First-principles data

## the reaction CH3CH2CHC* → CH3CHCHC* + H* on Sc/Si-terminated ScSi(010) (axes c < a < b)
harmonic transition-state theory on RPBE//rev-vdW-DF2 results
remark: the program warned about an electronic state
log10 of the forward rate constant in s⁻¹ at 200 °C: 5.2
log10 of the forward rate constant in s⁻¹ at 300 °C: 6.6
log10 of the forward rate constant in s⁻¹ at 400 °C: 7.6
log10 of the reverse reaction rate per site in s⁻¹ at unit coverages and 300 °C: 5.0

## *Ru(CH2CHCHCH) → *Ru + *CH2CHCHCH on Ru(0001)
harmonic transition-state theory on rev-vdW-DF2 results
remark: this method missed its lab check on barriers
log10 of the forward rate constant in s⁻¹ at 200 °C: 8.2
log10 of the forward rate constant in s⁻¹ at 300 °C: 9.0
log10 of the forward rate constant in s⁻¹ at 400 °C: 9.6
log10 of the reverse reaction rate per site in s⁻¹ at unit coverages and 300 °C: 7.0